Simulation summary

With optB88-vdW, we obtain for La2IrIn8 [P4/mmm] (+3.6% biaxial strain in the (001) plane) an electronic density of states near the Fermi level (within about 0.4 eV) of 0.493 states/eV per atom, an E$_{strained}$ − E$_{unstrained}$ of 21.74 meV/atom and a mean in-plane normal stress in the tension-positive convention of 3.405 GPa.
With r2SCAN, we obtain for Ni$_{3}$Pt$_{5}$Ge$_{2}$Si$_{6}$ [Pm] (ε_[100] = +1.5%, uniaxial) an electronic density of states near the Fermi level (within about 0.4 eV) of 0.287 states/eV per atom.
Calculations on Co3PtSi8 [Cmmm] with r2SCAN yield an electronic density of states near the Fermi level (within about 0.4 eV) of 0.261 states/eV per atom.
With LDA, we obtain for In2AlB3N6 [P3m1] an electronic density of states near the Fermi level (within about 0.4 eV) of 0.368 states/eV per atom.